Computed values

| Formula | Space group | Case | Functional | Remark | Result |
|---|---|---|---|---|---|
| Ba$_3$Al$_2$Ge$_2$ | Immm, no. 71 | - | HSE06 hybrid DFT | - | atomic volume 32.1 Å3/atom |
| ZrPd$_3$ | Pm-3m, no. 221 | - | DFT-LDA | - | density of states within about 0.2 eV of the Fermi energy 0.345 states/eV per atom; average Fermi velocity 2.810 10⁵ m/s |
| HfMnPt$_2$ | P4/mmm, no. 123 | - | DFT (PBEsol) | - | formation energy per atom -0.81 eV/atom |
| SnSi5 | P3m1 | - | r2SCAN meta-GGA | - | atomic volume 22.3 Å3/atom |
| ZrCu$_4$Mg | F-43m, no. 216 | - | r2SCAN meta-GGA | - | formation energy per atom -0.16 eV/atom |
| SrCaIrRh$_3$ | R3m, no. 160 | - | PET-MAD-S 1.6 (machine-learned potential) | - | formation energy per atom -0.38 eV/atom |
| WCo$_3$Al$_2$ | P4/mmm, no. 123 | - | EAM (force field) | doubtful: it relaxed to a cell whose proportions differ from the given one's by over 8% | bulk elastic modulus 122 GPa |
| CaNiO$_2$ | P4/mmm, no. 123 | at a pressure of 4 GPa | DFT-LDA | doubtful | average Fermi velocity 2.444 10⁵ m/s; degree of spin polarisation around E$_F$ -49.86 %; largest local magnetic moment (spin contribution) 0.370 μB |